Calculations on the Ag2 As2 Ca1 Li2 (10-11) surface in R-3m (7.5 Å thick layer) with PBEsol yield a calculated smallest direct gap of 0.283 eV. With SevenNet-l3i5 (machine-learned potential), we obtain for Ge1 Ni2 Sb1 Zr2 in I-42d an E_form of -0.73 eV atom⁻¹. Calculations on the Co1 Cu4 Ni1 (010) surface in Cm (3.7 Å thick layer) with HSE06 (remark: doubtful) yield a work function of 4.24 eV. Calculations on Cu4SiGeS6 in P1 with PBEsol yield a hole effective mass (harmonic mean over directions) of 0.366 mₑ and a formation energy referenced to the Cc phases of Cu2SiS3 and Cu2GeS3 of 0.581 meV per atom.